[r²SCAN ΔSCF on r²SCAN+rVV10 geometries] p(2×1)-O/Mo(110) (0.5 ML, threefold hollow), surface Mo atom (bonded to O and 10 Mo, and to N of the adsorbate; 1.0 Å below the adsorbate-free surface's top heavy atom) beside reacted N2O (split into N2 (on Mo) and O (on Mo)), coverage 0.89 per nm² (remark: other products may be lower): Mo 3d5/2 BE (vs. EF, one-point calibration to experiment) = 228.05 eV, Mo 3d5/2 binding energy shift relative to the substrate peak = 0.16 eV, initial-state component of the Mo 3d5/2 binding energy shift with respect to the substrate line = 0.29 eV, final-state contribution to the Mo 3d5/2 core-level shift relative to the substrate peak = -0.13 eV